Computed values

r2SCAN+rVV10 predicts that RbBiCuCl6 [C2] has a Cu–Cl nearest-neighbor distance of 2.29 angstrom, a Bi–Cl nearest-neighbor distance of 2.62 angstrom and a Rb–Cl nearest-neighbor distance of 3.22 angstrom.
r2SCAN shifted to the HSE06 gap gives trigonal Ca3SeS2 [P-3m1, no. 164] a threshold energy for direct absorption of 1 per micrometer of 3.93 eV, a calculated blueshift of the absorption onset from the bandgap of 0.82 eV, a threshold energy for direct absorption of 10 per micrometer of 4.21 eV, a 589 nm absorption coefficient due to k-conserving transitions of 0.00 per μm and a η_max of an ideal 0.5 μm thick solar cell (direct transitions only) of 0.0 %.